Computed values

## BaNCTeCl (P21/m), +2.4% biaxial strain in the (100) plane
PW91 results
hole mass (harmonic mean over directions): 1.762 m_e

## InGaAl2N4 (P-6m2)
r²SCAN results
hole mass (harmonic mean over directions): 0.603 m_e

## Sc2InAl3Cd3O12 (Cm), on the lattice of Sc2InAl3Mg3O12
r²SCAN results
remark: doubtful
hole mass (harmonic mean over directions): 2.789 m_e

## CdAl4O7 (C2/c), -1.2% uniaxial strain along [100]
r²SCAN results
remark: doubtful
hole mass (harmonic mean over directions): 1.694 m_e

## ZrSSe, 2D sheet
GLLB-SC results
hole mass (harmonic mean over directions): 0.253 m_e

## Li2PbO2 (C2/c)
SCAN results
remark: doubtful
hole mass (harmonic mean over directions): 1.602 m_e

## Li2TaNbO6 (P4/m), at 1.5 GPa
PBE results
hole mass (harmonic mean over directions): 1.785 m_e

## WMo3Te8 (Imm2)
PBE results
remark: doubtful
hole mass (harmonic mean over directions): 1.359 m_e

## Y3LuO6 (R3)
PBE results
remark: doubtful
hole mass (harmonic mean over directions): 2.008 m_e

## Sb2Te3, 2D sheet
PBEsol+D3 results
hole mass (harmonic mean over directions): 0.957 m_e

## SnGeF8 (C2/m)
LDA results
hole mass (harmonic mean over directions): 3.100 m_e

## CdZn4O5 (R3m)
PBE results
remark: doubtful: the gap is so narrow that the bands may be inverted
hole mass (harmonic mean over directions): 0.310 m_e

## chalcopyrite-type ZnGeP2, +0.5% uniaxial strain along [001]
WC results
hole mass (harmonic mean over directions): 0.219 m_e
energy relative to the unstrained cell: 0.135 meV/atom
uniaxial stress, positive in tension: 0.461 GPa
measured: unstrained ZnGeP2 (I-42d): hole mass 0.5 m_e (260 to 430 K, transport)

## Sn3SeO6 (P-1), +0.8% biaxial strain in the (001) plane
LDA results
remark: doubtful
hole mass (harmonic mean over directions): 2.299 m_e

## Sn2Ge3SiN8 (Cm), +1.2% uniaxial strain along [001]
PBEsol results
hole mass (harmonic mean over directions): 0.827 m_e
energy relative to the unstrained cell: 1.624 meV/atom
uniaxial stress, positive in tension: 4.171 GPa

## Ge3Si3N8 (R3), +0.75% uniaxial strain along [0001]
PBE results
remark: doubtful
hole mass (harmonic mean over directions): 1.335 m_e